Calculated properties

DFT-HSE06 gives the tellurium–indium complex ($\mathrm{Te_{Si}}$–$\mathrm{In_{Si}}$) in diamond cubic Si (charge 0, spin 1/2, about C3v symmetry, nucleus: Si with 4 Si at 2.36 Å, 4.48 Å from the atom with the most spin, mean of 3 alike) (remark: the cell is far too small for this state; the isotropic part lacks core polarization) a ²⁹Si principal hyperfine coupling constant (smallest in magnitude) of -21.6 MHz, a ²⁹Si A-tensor principal component of second-largest magnitude of -21.7 MHz and a ²⁹Si HF tensor principal value A$_{ii}$ (largest in magnitude) of -21.8 MHz.
DFT-HSE06 predicts that the complex formed by a vanadium dopant on a silicon site and a chlorine dopant on a carbon site in 4H-SiC [P6$_{3}$mc] (4H polytype, charge +3, spin 1/2, on the quasi-cubic site of C and the quasi-cubic site of Si, about Cs symmetry, nucleus: Si with 4 C at 1.85 to 1.94 Å and 1 V at 2.62 Å, 2.62 Å from the atom with the most spin, mean of 2 alike) (remark: the isotropic part lacks core polarization) has a ²⁹Si principal hyperfine coupling constant (smallest in magnitude) of -24.1 MHz, a ²⁹Si A-tensor principal component of second-largest magnitude of -25.1 MHz and a ²⁹Si HF tensor principal value A$_{ii}$ (largest in magnitude) of -27.7 MHz.